First-principles data

β-Si3N4 (space group P63/m), Pd on Si's site, net spin 1 μB at charge +1 and 2 μB at charge 0; HISS (remark: the spin is unsure; such barriers missed their lab check, and real ones can be far lower); classical barrier to hole trapping by the defect in charge state 0, from configuration-coordinate curves 0.00 eV; Marcus barrier for hole capture in charge state 0 0.00 eV
wurtzite gallium nitride (space group P6$_3$mc), manganese-for-gallium substitution, net spin moment: 4 μB for charge 0, 5 μB for charge -1; DD-r2SCAN (remark: from an extrapolated curve; such barriers missed their lab check, and real ones can be far lower); classical barrier to hole trapping by the defect in charge state -1, from configuration-coordinate curves 0.55 eV
hafnium oxide (space group Pca2$_1$), titanium-for-hafnium substitution, net spin moment: 0 μB for charge 0, 1 μB for charge -1; DD-r2SCAN (remark: such barriers missed their lab check, and real ones can be far lower); height of the crossing point above the initial-state minimum in the configuration coordinate diagram, electron capture at q = 0 0.68 eV; nonradiative electron capture barrier in the Marcus approximation, charge state 0 before capture 0.67 eV; Marcus barrier for hole capture in charge state -1 1.83 eV
alpha-Al2O3 (space group R-3c), Cr on Al's site, net spin 2 μB at charge +1 and 3 μB at charge 0; r2SCAN meta-GGA (remark: from an extrapolated curve; such barriers missed their lab check, and real ones can be far lower); classical barrier to hole trapping by the defect in charge state 0, from configuration-coordinate curves 0.00 eV
diamond cubic silicon (space group Fd-3m), gallium–vacancy pair, net spin moment: 0 μB for charge +1, 1 μB for charge 0; HISS (remark: the carrier changes its orbital on the way; from an extrapolated curve; such barriers missed their lab check, and real ones can be far lower); height of the crossing point above the initial-state minimum in the configuration coordinate diagram, electron capture at q = +1 1.63 eV
α-quartz silica (space group P3$_2$21), silver at an interstitial site, spin magnetic moments of 1 and 0 μB in charge states 0 and -1, respectively, metastable in charge state -1; r2SCAN meta-GGA (remark: one charge is never the lowest (negative U); such barriers missed their lab check, and real ones can be far lower); height of the crossing point above the initial-state minimum in the configuration coordinate diagram, electron capture at q = 0 0.03 eV; nonradiative electron capture barrier in the Marcus approximation, charge state 0 before capture 0.02 eV
4H-SiC (space group P63mc), interstitial W, net spin 1 μB at charge +3 and 0 μB at charge +2; HISS (remark: such barriers missed their lab check, and real ones can be far lower); classical barrier to hole trapping by the defect in charge state +2, from configuration-coordinate curves 0.14 eV; Marcus barrier for hole capture in charge state +2 0.10 eV
β-gallium oxide, carbon-for-oxygen substitution, O site, CN = 3 (Ga), d$_{avg}$ = 1.91 Å, M = 1 μB (q = +3), 0 μB (q = +2), metastable at q = +3; r2SCAN meta-GGA (remark: it has rearranged away from the named sites; one charge is never the lowest (negative U); such barriers missed their lab check, and real ones can be far lower); height of the crossing point above the initial-state minimum in the configuration coordinate diagram, electron capture at q = +3 0.15 eV; nonradiative electron capture barrier in the Marcus approximation, charge state +3 before capture 0.19 eV